[harmonic transition-state theory on optB88-vdW//rev-vdW-DF2] reaction Ru(chd)(CO)3* + O* → Ru(cyclo[CH2CHCHCHCHCH])(CO)3* + OH* on Ru(0001) precovered with 5.0 O per nm², 1.59 nm² cell, chd: 1,3-cyclohexadiene (remark: the same calculation in rev-vdW-DF2 missed its lab check on clean surfaces' barriers; may be too fast, as any rise to the separated fragments isn't counted): common logarithm of the rate constant of the forward reaction in s⁻¹ per site, at 200 °C and unit coverages = 2.1, common logarithm of the rate constant of the forward reaction in s⁻¹ per site, at 300 °C and unit coverages = 4.3, common logarithm of the rate constant of the forward reaction in s⁻¹ per site, at 400 °C and unit coverages = 5.8
[rev-vdW-DF2] otherwise H-covered 3C-SiC(001)-2×1, band of the C-H stretch of CH bonded to C and Si (2 modes per cell) at the reacting site after the step C2H2(g) → C2H2* (at the two atoms of one dimer (bare Si and bare Si)), in-plane cell area of 1.5 nm² (remark: the product may have lower forms): d_avg of the bonds involved in the stretching mode = 1.101 Å